{"formula": "RbSr(CO3)F", "sg": "P-6m2", "xc": "r2SCAN", "single-axis rms displacement u_rms (Rb, 0 K) [Å]": 0.051, "single-axis rms displacement u_rms (Sr, 0 K) [Å]": 0.041, "single-axis rms displacement u_rms (C, 0 K) [Å]": 0.056, "single-axis rms displacement u_rms (O, 0 K) [Å]": 0.070, "single-axis rms displacement u_rms (F, 0 K) [Å]": 0.080}
{"formula": "KBiSe2", "sg": "No. 166", "xc": "r2SCAN+rVV10", "single-axis rms displacement u_rms (K, 0 K) [Å]": 0.063, "single-axis rms displacement u_rms (Bi, 0 K) [Å]": 0.038, "single-axis rms displacement u_rms (Se, 0 K) [Å]": 0.046}
{"formula": "Mg3CoO4", "sg": "No. 65", "xc": "r2SCAN+U", "single-axis rms displacement u_rms (Mg, 0 K) [Å]": 0.047, "single-axis rms displacement u_rms (Co, 0 K) [Å]": 0.038, "single-axis rms displacement u_rms (O, 0 K) [Å]": 0.051}
{"formula": "half-Heusler ZrPdSn", "xc": "r2SCAN", "single-axis rms displacement u_rms (Zr, 0 K) [Å]": 0.035, "single-axis rms displacement u_rms (Pd, 0 K) [Å]": 0.035, "single-axis rms displacement u_rms (Sn, 0 K) [Å]": 0.034}
{"formula": "ordered Cs0.25Na0.75Li3GeO4", "sg": "No. 87", "xc": "r2SCAN", "single-axis rms displacement u_rms (Cs, 0 K) [Å]": 0.040, "single-axis rms displacement u_rms (Na, 0 K) [Å]": 0.077, "single-axis rms displacement u_rms (Li, 0 K) [Å]": 0.082, "single-axis rms displacement u_rms (Ge, 0 K) [Å]": 0.037, "single-axis rms displacement u_rms (O, 0 K) [Å]": 0.061}
{"formula": "GeSb4Te6S", "sg": "P-3m1", "xc": "r2SCAN+rVV10", "single-axis rms displacement u_rms (Ge, 0 K) [Å]": 0.053, "single-axis rms displacement u_rms (Sb, 0 K) [Å]": 0.044, "single-axis rms displacement u_rms (Te, 0 K) [Å]": 0.041, "single-axis rms displacement u_rms (S, 0 K) [Å]": 0.064}
{"formula": "AgCuPdF6", "sg": "No. 102", "xc": "r2SCAN", "single-axis rms displacement u_rms (Ag, 0 K) [Å]": 0.043, "single-axis rms displacement u_rms (Cu, 0 K) [Å]": 0.040, "single-axis rms displacement u_rms (Pd, 0 K) [Å]": 0.037, "single-axis rms displacement u_rms (F, 0 K) [Å]": 0.069}
{"formula": "InAlS2", "sg": "C2/m", "xc": "r2SCAN+rVV10", "single-axis rms displacement u_rms (In, 0 K) [Å]": 0.049, "single-axis rms displacement u_rms (Al, 0 K) [Å]": 0.053, "single-axis rms displacement u_rms (S, 0 K) [Å]": 0.055}
{"formula": "PbMnO(BO3)", "sg": "No. 62", "xc": "r2SCAN+U", "single-axis rms displacement u_rms (Pb, 0 K) [Å]": 0.035, "single-axis rms displacement u_rms (Mn, 0 K) [Å]": 0.039, "single-axis rms displacement u_rms (B, 0 K) [Å]": 0.054, "single-axis rms displacement u_rms (O, 0 K) [Å]": 0.058}
{"formula": "ScCuGe", "sg": "No. 189", "xc": "r2SCAN", "single-axis rms displacement u_rms (Sc, 0 K) [Å]": 0.044, "single-axis rms displacement u_rms (Cu, 0 K) [Å]": 0.045, "single-axis rms displacement u_rms (Ge, 0 K) [Å]": 0.039}
{"formula": "brown phase BaNd2CuO5", "xc": "r2SCAN", "single-axis rms displacement u_rms (Ba, 0 K) [Å]": 0.038, "single-axis rms displacement u_rms (Nd, 0 K) [Å]": 0.031, "single-axis rms displacement u_rms (Cu, 0 K) [Å]": 0.037, "single-axis rms displacement u_rms (O, 0 K) [Å]": 0.060}
{"formula": "GdCu4Ag", "sg": "No. 216", "xc": "r2SCAN", "single-axis rms displacement u_rms (Gd, 0 K) [Å]": 0.033, "single-axis rms displacement u_rms (Cu, 0 K) [Å]": 0.044, "single-axis rms displacement u_rms (Ag, 0 K) [Å]": 0.041}